DFT results

- YNi4Zn (space group P6222): r2SCAN ΔE_f -0.35 eV per atom